Simulation summary

When Mg6Au (111) [#63] is calculated with r2SCAN meta-GGA, the work function is 3.8 eV.
When the (001) surface of Ca3Al2Ge2 [Immm] is calculated with r2SCAN meta-GGA, the work function is 2.1 eV.
We ran r²SCAN+rVV10 on La3GaO (110) [#221] and found that its work function is 2.5 eV.
We ran r2SCAN meta-GGA on Sc4CoZn3 (104) [#123] and found that its work function is 3.8 eV.
When HfTa5Mo6 (100) [#71] is calculated with r²SCAN+rVV10, the work function is 4.7 eV.
When Ti4Co3 (3-2-12) [#148] is calculated with r2SCAN meta-GGA, the work function is 4.1 eV.
We ran r2SCAN meta-GGA on Ni2Ga (10-13) [#194] (no spin) and found that its work function is 4.7 eV.
When Hf2RuAl3 (21-30) [#194] is calculated with DFT (PBEsol), the work function is 4.1 eV.
When La3Pd4Ge4 (112) [#71] is calculated with r2SCAN meta-GGA, the work function is 3.6 eV.
We ran r2SCAN meta-GGA on Sc9Ni5Ge8 (132) [#71] (no spin) and found that its work function is 4.0 eV.
We ran DFT (PBEsol) on the (210) surface of Ti3Si [P42/n] and found that its work function is 4.0 eV.
When the (110) surface of Nb2C [Pbcn] is calculated with r2SCAN meta-GGA, the work function is 3.0 eV.
We ran r2SCAN meta-GGA on Rh7B3 (10-10) [#186] and found that its work function is 4.8 eV.
We ran r2SCAN meta-GGA on the (211) surface of HgCd2 [I4/mmm] and found that its work function is 3.9 eV.
When TaMn3Pd12 (114) [#123] is calculated with r2SCAN meta-GGA, the work function is 4.8 eV.
When La3CSb (131) [#63] is calculated with r2SCAN meta-GGA, the work function is 2.5 eV.
When Pb3GeO8 (010) [#71] is calculated with r2SCAN meta-GGA, the work function is 7.5 eV.
When CaPdGa (210) [#62] is calculated with r2SCAN meta-GGA, the work function is 3.2 eV.
We ran r2SCAN meta-GGA on PaZnGa (10-12) [#194] and found that its work function is 3.7 eV.
We ran r²SCAN+rVV10 on Nb6MoRu (01-18) [#166] and found that its work function is 4.5 eV.
We ran DFT (PBEsol) on alpha-molybdenum monoboride (112) and found that its work function is 4.9 eV.
We ran r2SCAN meta-GGA on the (011) surface of Sc2SbSe [Pmmn] and found that its work function is 3.2 eV.
When Ta6Nb5Rh (011) [#71] is calculated with r2SCAN meta-GGA, the work function is 3.8 eV.
When the (53-1) surface of NbW2Mo8 [C2/m] is calculated with r2SCAN meta-GGA, the work function is 4.0 eV.